First-principles data

[r2SCAN] monoclinic CdZn3W4O16 [#3], ε_biax = +1% in the (100) plane (remark: doubtful: two programs disagree under PBEsol): longest distance from O to its first shell of neighbours = 2.195 Å